DFT results

Na6Ag4Mg5Si5O20 [I-4, No. 82] by hybrid DFT (HSE06) → calculated electronic band gap 3.50 eV
LiIn2AsTe2 [P-4m2] by hybrid DFT (HSE06) → calculated electronic band gap 1.30 eV
Si39C41 [Cm, No. 8] by hybrid DFT (HSE06) → calculated electronic band gap 2.83 eV
KY2(CN)(CN2)3 [P21/m] by hybrid DFT (HSE06) → calculated electronic band gap 3.45 eV
Y2MgPo4 [Pnma] by hybrid DFT (HSE06) → calculated electronic band gap 1.59 eV
Be3Zn5As4I4 [P1, No. 1] by hybrid DFT (HSE06) → calculated electronic band gap 3.01 eV
Al3SiCN3 [Cmc21, No. 36] by hybrid DFT (HSE06) → calculated electronic band gap 4.57 eV
NaAg16Hg6RuSi8O32 [C2, No. 5] by r²SCANh → calculated electronic band gap 1.09 eV
BeGeP2 [I-42d], start: r²SCAN by GW (G₀W₀@r²SCAN) → calculated electronic band gap 1.80 eV
PtSi [I4/mcm] by DFT (r2SCAN) → calculated electronic band gap 0.00 eV [lab value: PtSi (B31, Pnma): band gap 0 eV (a metal, no gap)]
HfTa2C [R-3m] by DFT (r2SCAN) → calculated electronic band gap 0.00 eV
Mg8TiBe8Sn15P32 [P-4, No. 81] by r²SCANh → calculated electronic band gap 1.77 eV
Na2Li2Sr2CaSi2N6 [Cm, No. 8] by HSEsol → calculated electronic band gap 3.35 eV
VReN3 [Cmcm, No. 63] by DFT (r2SCAN) → calculated electronic band gap 0.00 eV
Sc7In3S12 [P-1, No. 2] by r²SCAN+rVV10 → calculated electronic band gap 1.02 eV
Ag16CdIn15Se16S15At [P1, No. 1] by HSEsol → calculated electronic band gap 1.12 eV